First-principles data

RPA@r2SCAN run on orthorhombic GaAl2Co3Mn3Ta3 in Imm2, orthorhombic finished: energy of mixing from TaMnCoGa and TaMnCoAl in the F-43m structure = 12.06 meV/atom
DFT (r2SCAN) run on tetragonal TlHBr2(100) slab in I4/mcm, tetragonal, film 14.7 angstroms in thickness finished: surface energy = 0.1 J/m²
DFT-PBEsol run on Pd3Cu2Sb in P2/m finished: volume = 15 Å³ per atom
LAK run on M-TaYO4 in C2/c, monoclinic, O-site Br (3-fold site), sublattice concentration 1/16 finished: net spin moment of the cell = 1 μB
DFT-PBEsol run on tetragonal PtRuTa2 in I4/mmm, tetragonal, Ru-site Co, sublattice concentration 1/8 finished: density of states within about 0.4 eV of the Fermi level = 0.729 states/eV per atom
r2SCAN+D4 run on LaCuO3 in P21/c finished: hole mass (harmonic mean over directions) = 2.757 m_e
DFT-PBEsol run on tetragonal Pd18W2Mg3Li in I4mm, tetragonal finished: density of states within about 0.4 eV of the Fermi level = 0.734 states/eV per atom, energy of mixing from Mg2WPd9 and Li2WPd9 in the P4/mmm structure = 2.274 meV/atom
hybrid DFT (HSE06) run on tetragonal RuFeLaGe2 in I-4m2, tetragonal, neutral vacant Ru site, 25 atoms per supercell, pure elements as reference (remark: doubtful: it includes the strain energy of another functional's geometry) finished: formation energy = -3.9 eV
vdW-DF-cx run on monoclinic VNaCs2O4(010) slab in P21/m, monoclinic, film 12.3 angstroms in thickness finished: electron affinity = 1.0 eV
DFT (r2SCAN) run on Co4Cu in P-6m2, Au substituting for Cu, 16.7% Au finished: lattice constant a = 2.492 Å, lattice constant c = 20.64 Å, mean distance from the doped site to its 12 nearest neighbours = 2.576 Å, change in volume per atom = 2.395 %
DFT (r2SCAN) run on tetragonal CoIrSi in P4/nmm, tetragonal (remark: doubtful: a missing or small moment may come from starting with too little spin, or none) finished: density of states within about 0.4 eV of the Fermi level = 1.002 states/eV per atom
DFT (r2SCAN) run on monoclinic Mo2AsP2 in Cm, monoclinic finished: volume = 16 Å³ per atom